Crystal & System & Method & Remark & log10 of the forward rate per vacant site (s⁻¹) from the gas at a reactant partial pressure of 1 Torr and 25 °C & log10 of the forward rate per vacant site (s⁻¹) from the gas at a reactant partial pressure of 1 Torr and 250 °C & log10 of the forward rate per vacant site (s⁻¹) from the gas at a reactant partial pressure of 1 Torr and 600 °C & log10(k/s⁻¹) for barrier crossing from the adsorbed state at 25 °C & log10(k/s⁻¹) for barrier crossing from the adsorbed state at 250 °C \\
\hline
α-cristobalite SiO2(101) with 4.9 F per nm² & etch step (*O)3SiF + ClF3(g) → (*O)2SiF2 + *OClF2 (ClF3 breaking the Si-O back bond), 1.63 nm² cell & transition-state theory on HSE06-D3(BJ)//r2SCAN+rVV10 with a CCSD(T) cluster correction & r2SCAN+rVV10 missed its lab check on barriers; a lower path may exist & -14.1 & -7.8 & -4.3 & -6.2 & 1.3 \\
Cl-Si(100) surface (2×1, 1 Cl on each dimer atom) & etch step (*Si)2(*SiCl)SiCl + HF(g) → (*Si)2SiClF + *SiHCl (HF breaking the Si-Si dimer bond), 1.18 nm² supercell & transition-state theory on r2SCAN+rVV10 & this method missed its lab check on barriers & -20.8 & -10.5 & -5.0 & -14.7 & -3.5 \\